1. gaseous GaMe2(dmae), name: (2-dimethylaminoethoxo)dimethylgallium: ωB97M-V without VV10//ωB97X-D3(BJ) (remark: not checked against measurements) α_iso (static, electronic) 16.9 Å3
2. gaseous GaMe(iPr), name: isopropyl(methyl)gallium: ωB97M-V without VV10//ωB97X-D3(BJ) (remark: not checked against measurements) α_iso (static, electronic) 13.7 Å3
3. gaseous ZnCl(hfac), name: chloro(hexafluoroacetylacetonato)zinc: ωB97M-V without VV10//ωB97X-D3(BJ) (remark: not checked against measurements) α_iso (static, electronic) 16.3 Å3
4. gaseous InMeI2, name: diiodo(methyl)indium: ωB97M-V without VV10//ωB97X-D3(BJ) (remark: not checked against measurements) α_iso (static, electronic) 18.4 Å3